Calculated properties

* Al$_3$B$_5$N$_8$ [Imm2, #44], under an applied pressure of 3 GPa: r2SCAN average electron effective mass 0.84 m_e
* ZrCuSiAs-type LaMnAsO, under an applied pressure of 4 GPa: PBEsol (remark: doubtful: the gap is so narrow that the bands may be inverted) average electron effective mass 0.68 m_e
* ordered Sc$_{0.5}$In$_{0.5}$N [R$\bar{3}$m, #166]: r2SCAN average electron effective mass 0.73 m_e
* MgGeN$_2$ [P2$_1$/c, #14], biaxial ε$_∥$ = -1%, (010) plane: revTPSS average electron effective mass 0.24 m_e
* Rb$_2$GeSe$_3$ [C2/m, #12], -2.4% uniaxial deformation along [001]: LDA average electron effective mass 0.93 m_e
* barium zirconium lead oxide (Ba$_2$ZrPbO$_6$) [P4/mmm, #123]: PBEsol average electron effective mass 0.20 m_e
* rhombohedral Al4C3 [R-3m], +1.6% biaxial strain in the (0001) plane, other dimensions held: GLLB-SC (remark: doubtful) average electron effective mass 0.39 m_e
* Lu$_3$CuS$_3$Te$_2$ [P$\bar{6}$2m, #189]: PBEsol average electron effective mass 0.89 m_e
* wurtzite CuCl, ε = +1.6% along [1$\bar{1}$00], all other strain components zero: LDA average electron effective mass 0.18 m_e; vs observed: unstrained CuCl (cubic (Td), F-43m): electron mass 0.4 m_e (single crystal)
* calcium titanium tin oxide (Ca$_3$Ti$_2$SnO$_9$) [P4/mmm, #123]: optB88-vdW average electron effective mass 0.62 m_e
* KCO$_2$ [Pbam, #55], sheared by +4.5% between the [010] and [001] axes: PBE average electron effective mass 1.49 m_e
* rubidium silver telluride (Rb$_5$AgTe$_3$) [P$\bar{6}$2m, #189]: r2SCAN average electron effective mass 0.29 m_e
* ordered Cd$_{0.25}$Zn$_{0.75}$Se [P$\bar{4}$3m, #215], cell parameters taken from CdZn$_3$S$_4$: LDA average electron effective mass 0.10 m_e
* Sr$_3$AsSb [Pm$\bar{3}$m, #221], under an applied pressure of 1.5 GPa: PBEsol+D3(BJ) (remark: doubtful: the gap is so narrow that the bands may be inverted) average electron effective mass 0.04 m_e
* barium zirconium titanium oxide (Ba$_2$ZrTiO$_6$) [Amm2, #38], biaxial ε$_∥$ = +1%, (001) plane: PBEsol average electron effective mass 0.69 m_e
* magnesium zinc oxide (Mg$_4$Zn$_3$O$_7$) [R$\bar{3}$m, #166]: r2SCAN average electron effective mass 0.38 m_e
* strontium calcium hafnium oxide (SrCaHf$_2$O$_6$) [P4mm, #99]: r2SCAN average electron effective mass 0.61 m_e
* ordered Ga$_{0.5}$Al$_{0.5}$P [P3m1, #156]: GLLB-SC average electron effective mass 0.30 m_e
* KBSi$_2$O$_6$ [P2$_1$2$_1$2$_1$, #19], -3% uniaxial deformation along [001]: r2SCAN average electron effective mass 0.52 m_e
* InAl$_2$P$_2$As [I$\bar{4}$m2, #119]: PBEsol (remark: doubtful) average electron effective mass 0.33 m_e
* cubic BaTiO3 [Pm-3m], -2% uniaxial strain along [001]: PBEsol+U average electron effective mass 0.62 m_e; vs observed: unstrained BaTiO3 (P4mm): electron mass 6.5 m_e
* rutile MgF2 [P42/mnm], +1.6% uniaxial strain along [110]: r2SCAN average electron effective mass 0.53 m_e
* wurtzite AlN, under an applied pressure of 6 GPa: PBE average electron effective mass 0.31 m_e
* Ga$_4$TeSe$_2$S [P3m1, #156]: PBE+D3(BJ) average electron effective mass 0.12 m_e
* cubic Hf$_3$N$_4$ [I$\bar{4}$3d, #220], biaxial ε$_∥$ = -2%, (111) plane: PBE average electron effective mass 0.39 m_e
* BaCl2 [P-62m], -0.5% uniaxial strain along [11-20]: PBEsol average electron effective mass 0.59 m_e
* yttrium hafnium titanium oxide (Y$_2$HfTiO$_7$) [Cm, #8], biaxial ε$_∥$ = -2%, (010) plane: LDA+U average electron effective mass 2.24 m_e
* lanthanum scandium aluminum oxide (La$_2$ScAlO$_6$) [I4/m, #87], biaxial ε$_∥$ = +1%, (100) plane: PBEsol average electron effective mass 0.68 m_e
* ordered AlP$_{0.75}$As$_{0.25}$ [P$\bar{4}$m2, #115], (001)-plane biaxial strain: +2.25%, cell clamped out of plane: mBJ (remark: doubtful) average electron effective mass 0.39 m_e
* gallium sulfide (GaS), isolated sheet: PBE average electron effective mass 0.22 m_e
* ordered Sn$_{0.25}$Si$_{0.75}$O$_2$ [Fmm2, #42], under an applied pressure of 3 GPa: LDA average electron effective mass 0.92 m_e
* alpha-GaPO4 [P3121], +2.4% biaxial strain in the (0001) plane: PBE+D3(BJ) average electron effective mass 0.52 m_e